DFT results

K2AgAuTe2 (space group P-6m2), (11-20) slab, 4.7 Å thick film | HSE06 (remark: doubtful: it includes the strain energy of another functional's geometry) | surface energy 0.26 J/m2
CrNi4 (space group I4/m), (101) slab, 8.7 Å thick film | LDA (VWN) (remark: doubtful: it includes the strain energy of another functional's geometry) | surface energy 3.44 J/m2
KTO (space group R-3), (11-20) slab, 10.9 Å thick film | HISS (remark: doubtful: it includes the strain energy of another functional's geometry) | surface energy 0.60 J/m2
MgRuGa (space group Amm2), (100) surface, 14.7 Å film | mBEEF (remark: doubtful: it includes the strain energy of another functional's geometry) | surface energy 1.36 J/m2
Li2Nb2Se3S (space group P3m1), (11-20) slab, 5.2 Å thick film | r2SCAN | surface energy 1.07 J/m2
orthorhombic iron tetraboride, (010) slab, 10.5 Å thick film | r2SCAN (remark: doubtful: it includes the strain energy of another functional's geometry) | surface energy 3.70 J/m2
Mn2CoNi (space group I-4m2), (100) surface, 3.5 Å film | PBEsol | surface energy 2.79 J/m2
Ag2Te2Se (space group C2/m), (001) surface, 17.1 Å film | PBEsol | surface energy 0.53 J/m2
PbTe2 (space group Pnnm), (001) surface, 7.1 Å film | r2SCAN | surface energy 0.28 J/m2
AgCuAl (space group P21/m), (010) slab, 6.6 Å thick film | r2SCAN | surface energy 1.08 J/m2
IrIn3 (space group Pnma), (100) slab, 3.7 Å thick film | HSE06 (remark: doubtful: it includes the strain energy of another functional's geometry) | surface energy 0.76 J/m2
Pb2CdSe2Te (space group Immm), (010) surface, 9.1 Å film | MACE-MPA-0 (machine-learned potential) | surface energy 0.19 J/m2
MgPbSe2 (space group R3m), (11-20) slab, 10.0 Å thick film | r2SCAN+rVV10 | surface energy 0.54 J/m2
Ag5Cu4 (space group Fmm2), (010) slab, 11.8 Å thick film | PET-OMat-S (machine-learned potential) | surface energy 0.91 J/m2
Ti2Pt (space group I4/mmm), (100) slab, 7.8 Å thick film | MS-PBEl (remark: doubtful: it includes the strain energy of another functional's geometry) | surface energy 2.42 J/m2
Mg2LaInSi (space group I4mm), (100) slab, 6.6 Å thick film | AM05 (remark: doubtful: it includes the strain energy of another functional's geometry) | surface energy 1.14 J/m2